First-principles data

formula, space group, functional, result
monoclinic Ni2Pt3, "C2/m, No. 12", DFT (r2SCAN), volume 13.6 Å3/atom
orthorhombic LiIn2Si2N5, "Cmc21, No. 36", DFT (r2SCAN), calculated minimum direct band gap 2.48 eV